r²SCAN predicts that GaAlSb2 (space group Cm) (remark: doubtful: the cells may differ in a second way, such as a distortion that only some of them made, so their differences needn't come from the stated change) has a density of states within about 0.4 eV of the Fermi level of 0.346 states/eV per atom.